crystal & symmetry & case & functional & remark & result \\
\hline
amorphous InGaZnO_x (In/Ga/Zn molar ratio 3/1/2) & - & Zn atom (neighbours O at 1.95, 1.99, 2.00, 2.07 and 2.46 Å; nearest metal Ga at 2.94 Å; 2.47 Å from the defect) at interstitial H (charge +1; as a hydroxyl; nearest metals Zn at 2.5 Å, Ga at 2.5 Å, In at 2.6 Å, In at 2.8 Å and In at 2.9 Å) & LAK ΔSCF on r²SCAN geometries & not checked against measurements; a learned potential made the glass; without the cell's charged background, about 0.2 eV higher per unit of positive charge & Zn 2p core-level shift (CLS) from the mean Zn binding energy in the pristine film 0.39 eV \\
hafnium(IV) oxide & P2_1/c & baddeleyite form, lattice parameters a < b < c, monoclinic angle β = 100°, under (011)[100] shear stress only & r2SCAN & - & strain perpendicular to the slip plane at a shear strain of 11.8% 1.2 % \\
wurtzite-structure GaN with 50% of its cation sites occupied by Sc & - & fully relaxed Ga24Sc24N48 supercell, one special quasi-random structure & r2SCAN & the same calculation in r2SCAN+rVV10 missed its lab check & εxx^∞ (x ⊥ c) 5.86; high-frequency dielectric constant parallel to the c axis 6.10 \\
BH3* → BH2* + H* on Rh(111) precovered with 23.8 B/nm² & - & periodic surface cell of 1.01 square nanometres & r²SCAN+rVV10//rev-vdW-DF2 & the same calculation in rev-vdW-DF2 missed its lab check on clean surfaces' barriers; the surface itself rearranges; the layer rearranges into a lower form than its reference; an adsorbed state may be short-lived; the layer has a lower arrangement that the search missed; counts from the reactant's rearranged layer; the top may be too high, as its layer is in a higher form than the reactant's; the slab's lower magnetic state isn't used & ETS − EIS, with the adsorbed reactant as initial state 0.21 eV; reverse activation barrier from the separately adsorbed products 0.09 eV \\
a (111) superlattice of perovskite SrTiO3 and CaTiO3 & - & 2 and 2 cation planes in turn, stress-free, space group P1, pseudocubic axes a ≤ b ≤ c, single domain at 0 K and fixed strain & PBEsol & the same calculation in r2SCAN+rVV10 missed its lab check; a very soft mode makes the permittivity uncertain normal to the layers; functionals disagree over twofold along one direction; functionals disagree on whether it's polar; the cell is polar, so this may be a frozen ferroelectric's response; omits the quantum motion that keeps real SrTiO3 non-polar & orientationally averaged static dielectric constant 760; total (electronic + ionic) out-of-plane dielectric constant 650; static dielectric tensor component εaa 1390; εb(0) 454; zero-frequency relative permittivity for E ∥ c 424 \\
B- and P-doped silica glass with B:P:Si = 3:2:14 (simulated as Si28B6P4O75) & - & one Cl2 molecule, at the limiting constriction of one cell, ringed by 6 Si, 1 B, 1 P and 8 O atoms, centre 1.83 Å from the nearest atom of the unperturbed matrix, nearest contact Cl–O at 2.69 Å & transition-state theory on r²SCAN+rVV10 & not checked against measurements; the glass is a bond-switching model; may hold only below about 10^5 Pa; a lower path may be missing; uncertain by an order of magnitude or more; a real film may be far more permeable & log10(P in mol/m/s/Pa) for the given cell, dilute-gas regime, 25 °C -40.9 \\
vacancy-compensated Ti-doped rocksalt Al0.67Sc0.33N (Ti on 12.5% and vacancies on 4.17% of all cation sites) & - & fully relaxed Al24Sc16Ti6N48 supercell, one special quasi-random structure & r2SCAN & not checked against measurements & a lattice parameter 4.248 Å \\
amorphous In2O3 & - & O atom (bonded to 4 In at 2.14 to 2.27 Å), defect-free quenched configuration #2 & HSE06 on r²SCAN geometries & such values missed their lab check; a learned potential made the glass & ¹⁷O NMR quadrupolar coupling parameter C_Q -2.30 MHz \\
reaction Mo(Cp)* → Mo* + (Cp)* on Mo(110) precovered with 10.7 O per nm² & - & periodic surface cell of 1.12 square nanometres & harmonic transition-state theory on r²SCAN+rVV10//rev-vdW-DF2 & the same calculation in rev-vdW-DF2 missed its lab check on clean surfaces' barriers; the layer has a lower arrangement that the search missed; the saddle has no imaginary mode on a rigid slab; the layer rearranges into a higher form than its reference, and a lower one may exist; DFT didn't follow the whole path & log10 of the forward rate coefficient in s⁻¹ at 200 °C -17.5; log10 of the forward rate coefficient in s⁻¹ at 300 °C -12.4; log10 of the forward rate coefficient in s⁻¹ at 400 °C -8.8 \\
bare TiSi2 (001) substrate (C54 phase) & - & C atom (bonded to 3 H and Si; one of 3 alike) of intact adsorbed SiMe3(NMe2), adsorbed at an areal density of 0.64/nm² & PBEsol ΔSCF on r²SCAN+rVV10 geometries & its lab check passed, but had no case like this; the thin slab distorts; the surface is metastable, as it has a lower form; a bond of the surface opens; the hole is probably overscreened in this small cell; a charge-transfer final state, so the main line may lie higher & C 1s core-level binding energy relative to EF (calibrated against one experimental peak) 285.49 eV \\
near-interface Ge dangling bond backed by three Ge, GeO2 on Ge(001), model 2 & - & 0.2 Å into the Ge from interface 2, total charge 0, reaction: Ge• + H2 → Ge-H + H & RPBE + transition-state theory with a kT/h prefactor & one path at one site in one model; the released atom ends up bonded, not free; not checked against measurements & log10(k_forward [s⁻¹]), ZPE included, at 125 °C -5.9; log10(k_forward [s⁻¹]), ZPE included, at 400 °C 2.0; log10(k_rev/s⁻¹) with zero-point energy correction at 125 °C 0.3; log10(k_rev/s⁻¹) with zero-point energy correction at 400 °C 5.7 \\
wurtzite GaN with Zn on 18.8% of the cation sites and compensating vacancies on 6.25% of the N sites & - & stress-free, one quasi-random Ga39Zn9N45 cell & r²SCAN+rVV10 & not checked against measurements & electromechanical coupling coefficient k_t² 2.3 % \\
Si(100)-(2×1), with one H on each dimer atom & - & band of the symmetric C-H stretch of CH2 bonded to C and Si (mixed with the symmetric C-H stretch of CH2 bonded to two C; one mode per cell) at the reacting site after the step Si-H* + Si(nPr)Cl3 → Si-Si(nPr)Cl2* + HCl, 1.2 nm² cell & rev-vdW-DF2 & the product may have lower forms & harm. freq. 2915 cm-1 \\
amorphous InGaZnO4 of low density (5.53 g/cm³) & - & Zn atom (bonded to 4 O; 2.36 Å from the defect) at interstitial H (charge +1; as a hydroxyl; nearest metals Zn at 2.4 Å, Zn at 2.4 Å, Zn at 2.4 Å, Ga at 2.4 Å and In at 2.7 Å) & LAK on r²SCAN geometries & such values missed their lab check; a learned potential made the glass & ⁶⁷Zn quadrupolar coupling constant C_Q 23.5 MHz \\
Ru(0001) (clean) vs. a-HfO2 (6.7 OH nm⁻²) & - & initial uptake of trichloro(cyclopentadienyl)hafnium after the inhibitor (dimethylamino)trimethylsilane (100 Pa; a layer with a one-molecule gap in each cell wherever it stays), under 10 Pa of precursor & transition-state theory on r²SCAN+rVV10 (no better than guessing on published processes) & this method missed its lab check on sticking probabilities; first steps on ideal surfaces, not a film's selectivity; one patch of a glass that a learned potential made; this approach missed its lab check on selectivity; uptake on HfO2 is rough; uptake on Ru(0001) may be too high & log10(R_Ru(0001)/R_HfO2) for uptake at 150 °C 4.9; log10(R_Ru(0001)/R_HfO2) for uptake at 250 °C 5.1 \\
transition state in the aqueous cleavage of the Ge-Ge bond of GeH3-GeH3 (a cluster model of germanium) by HF & - & 3 further explicit waters, etchant at 1 mol/L, direct path with no adduct; at this point: Ge-F forms, Ge-Ge breaks and 4 H transfers & B3LYP-D4/C-PCM & - & interatomic distance r(Ge-Ge) for the bond to the departing group 3.451 Å; magnitude of the imaginary vibrational frequency 517 cm-1; incipient Ge–F bond length 1.843 Å; angle θ between the incipient bond and the bond to the leaving group (LG) 176 degrees \\
NiSi(010) (clean surface, Pnma indexing, b = shortest axis) & - & surface Si atom (bonded to 2 Ni and Si, and to 2 O of the adsorbate; 0.3 Å above the adsorbate-free surface's top heavy atom) beside reacted O3 (split into O (on Si) and 2 × O (on Ni and Si)), adsorbed at an areal density of 0.89/nm² & r²SCAN on r²SCAN+rVV10 geometries & the thin slab distorts; the surface is metastable, as it has a lower form; other products may be lower & net Bader charge of the silicon atom in the ground state 1.78 e; QTAIM charge of Si in the presence of the core hole, including the hole's charge 1.26 e \\
removal of the CH2C(CH)CH2 ligand from adsorbed Ru(CH2C(CH)CH2) on Ru(10-15) to form Ru* + CH2C(CH)CH2* & - & - & rev-vdW-DF2 & this method puts whole depositions too far uphill & reaction energy with each species adsorbed separately -0.19 eV \\
gas-phase reaction GaH2(OMe) → GaH3 + HCHO & - & - & ωB97M-V//PBE0-D3(BJ) & not checked against measurements & reaction enthalpy at 298 K 147.9 kJ/mol; ΔGr at 298 K and 1 bar 108 kJ/mol; ΔGr at 500 K and 1 bar 81 kJ/mol; ΔGr at 700 K and 1 bar 54 kJ/mol \\
h-BN-like ZnO with 50% Mg substitution on the cation sublattice, layers constrained to be planar & - & on a wurtzite-phase (0001) template at -3% epitaxial strain, single quasirandom Zn24Mg24O48 supercell & HSE06 on r²SCAN+rVV10 geometries & not checked against measurements & energy above the wurtzite film 383.6 meV per formula unit \\
gaseous Hf(cyclo[NSiH2NHSiH2])(CH3)2Cp & - & - & ωB97X-D3(BJ) & - & net dipole moment 1.33 D \\
gas-phase reaction Sc(iPr)3 → ScH(iPr)2 + propene & - & - & PBE0-D3(BJ) & - & magnitude of the imaginary frequency at the transition state 306 cm-1; C-H distance of the breaking bond at the TS 1.938 Å; Sc-C distance of the breaking bond at the TS 2.376 Å; length of the incipient Sc-H bond at the first-order saddle point 1.885 Å \\
AlMe2Cl on the (10-10) face of bare GaN & - & adsorbed without dissociation, 1.01/nm² & r²SCAN+rVV10 & at best metastable, as a reacted form is lower in r2SCAN+rVV10 & shortest adsorbate–surface Cl–Ga distance 2.31 Å; shortest adsorbate–surface Al–N distance 1.91 Å; largest Al-Cl bond length change upon adsorption 0.293 Å; largest Al-C bond length change upon adsorption 0.023 Å; largest C-H bond length change upon adsorption 0.011 Å \\
the aqueous equilibrium [Ga(H2O)6]³⁺ + C3H5NO2S²⁻ ⇌ [Ga(C3H5NO2S)(H2O)3]⁺ + 3 H2O & - & ligand, in any protonation state: L-cysteinate & PBE0-D3(BJ)/SMD//B3LYP-D4 with no outer waters & the same calculation in ωB97M-V/SMD missed its lab check; the method's mean absolute error on like measurements is 8.8 log units & log10 of the association constant at 25 °C 43.4 \\
gaseous Os(PF3)3 & - & - & ωB97M-V//PBE0-D3(BJ) & a ground state's spin is unsure & ground-state multiplicity 1 \\
Mo-substitutional Ni in freestanding ML 2H-MoS2 & - & - & rev-vdW-DF2 & not checked against measurements & formation energy of the uncharged defect relative to face-centred cubic nickel and body-centred cubic molybdenum 4.57 eV \\
wurtzite-structure AlN with 27.1% of its cation sites occupied by Sc & - & fully relaxed Al35Sc13N48 supercell, one special quasi-random structure & PBEsol & the same calculation in r2SCAN+rVV10 missed its lab check & εxx^∞ (x ⊥ c) 5.25; high-frequency dielectric constant parallel to the c axis 5.53 \\
NH2(ads) layer on ZrSi2(021) (Si-term., c < a < b) & - & periodic surface cell of 0.92 square nanometres & rev-vdW-DF2 & not checked against measurements; the surface itself rearranges & E_form per adsorbate (mean, 8.7 nm⁻², reference states NH3(g), H2(g)) -0.73 eV; E_form per adsorbate (mean, 10.9 nm⁻², reference states NH3(g), H2(g)) -0.58 eV; E_form per adsorbate (mean, 13.1 nm⁻², reference states NH3(g), H2(g)) -0.49 eV; E_form per adsorbate (mean, 14.2 nm⁻², reference states NH3(g), H2(g)) -0.45 eV \\
the reaction CCHCHCCCHCC* → CCHCHCCCHC* + C* on Ir(211) & - & - & RPBE//rev-vdW-DF2 & - & ETS − EIS, with the adsorbed reactant as initial state 1.36 eV \\
reaction 12 Al(CH3)2Cl(g) + ScI3(g) → Al3Sc(s) + 6 Al(CH3)Cl2(g) + 3 AlI(g) + 18 CH3(g) & - & - & r²SCAN+rVV10//rev-vdW-DF2 & this method missed its lab check, putting depositions too far uphill & ZPE-uncorrected reaction energy (electronic energies only) 35.14 eV; ΔG at 200 °C with each gas at 1 bar 24.95 eV; ΔG at 300 °C with each gas at 1 bar 23.17 eV; ΔG at 400 °C with each gas at 1 bar 21.40 eV \\
formation of Si(NH2)2(OSiH3)(OP(O)(OH)2) and SiH3(NH2) from Si(NH2)2(OSiH3)(NHSiH3) and H3PO4 in water & - & un-ionized molecules at 1 M in pure water, without explicit solvation & ωB97M-V/SMD//B3LYP-D4 & checked against only a few measurements & ΔG at 25 °C -57.2 kJ/mol; electronic reaction energy -71.2 kJ/mol \\
free pair of neutral nitrogen and magnesium atoms & - & energies in the center-of-mass system, collision at zero impact parameter, lowest state found & scalar-relativistic Hartree-Fock & not checked against measurements & apsis of the collision at 1 eV 1.710 Å; apsis of the collision at 3 eV 1.506 Å; apsis of the collision at 10 eV 1.261 Å; apsis of the collision at 30 eV 0.962 Å; apsis of the collision at 100 eV 0.664 Å; apsis of the collision at 300 eV 0.4659 Å \\